{"formula": "Co-Mo compound CoMo₃", "sg": "R3̄m", "xc": "DFT (PBEsol)", "remark": "not the ground state", "net spin moment [Bohr magnetons per atom]": 0.00}
{"formula": "Hf₃S₂Se₈V₂", "sg": "P3m1", "case": "uniaxially strained by +1.6% along [11̄00]", "xc": "PBE+D3(BJ)", "net spin moment [Bohr magnetons per atom]": 0.14}